Simulation summary

formula & case & method & remark & result \\
\hline
encounter complex in the gas-phase silyl-transfer reaction between YCl$_3$ and SiH$_4$ yielding Y(SiH$_3$)Cl$_2$ and HCl & multiplicity: singlet & PW6B95-D3(BJ)//ωB97X-D3(BJ) & not checked against measurements & enthalpy at 298 K relative to the separated reactants -38.4 kJ/mol \\
CH$_3$CCHC(CH$_2$)O adsorbed on the Co/Si termination of CoSi(100) & - & RPBE//rev-vdW-DF2 & the same calculation in rev-vdW-DF2 missed its lab check & formation energy (against CH4(g), H2O(g) and H2(g)) 6.50 eV \\
dissociative attachment of a free electron to GaFCl$_2$ (gas phase, products GaFCl⁻ and Cl) & - & PBE0-D3(BJ)//ωB97X-D3(BJ) & not checked against measurements & thermochemical threshold energy at 0 K 1.15 eV \\
adsorbed PtF$_5$ on Pt(111) & - & rev-vdW-DF2 & this method missed its lab check on binding energies & harmonic free energy of adsorption at 10 Pa (200 °C) -2.15 eV; harmonic free energy of adsorption at 10 Pa (300 °C) -1.87 eV; harmonic free energy of adsorption at 10 Pa (400 °C) -1.59 eV \\